Calculated properties

crystal, system, method, remark, result
Ga vacancy close to the interface between an amorphous Al2O3 layer and the amorphous InGaZnO4 beneath it, 2.2 Å into the a-InGaZnO4 from interface 1, HISS, one site in one model; a metastable level in HSE06; includes a wider rearrangement of the stack; the same calculation in HSE06 missed its lab check, transition level above valence band of amorphous InGaZnO4 (+3/+2) 1.59 eV; transition level above valence band of amorphous InGaZnO4 (+2/+1) 1.44 eV
O-site N near the a-SiO2/a-InGaZnO4 interface, "5.5 Å deep in the a-SiO2 layer measured from interface 1, bonded to 2 Si", HISS, one site in one model; a metastable level in HSE06; includes a wider rearrangement of the stack; not converged with the cell's size; an unsure charge correction; the same calculation in HSE06 missed its lab check, transition level above valence band of amorphous InGaZnO4 (+5/+4) 0.70 eV; transition level above valence band of amorphous InGaZnO4 (+4/+3) 0.59 eV
C_O-H complex near the a-HfO2/a-InGaZnO4 interface, 1.0 Å into the a-InGaZnO4 from interface 2, TASK, one site in one model; one charge is only metastable; the glass itself may hold the carrier; the same calculation in HSE06 missed its lab check, transition level above valence band of amorphous InGaZnO4 (+1/0) 3.08 eV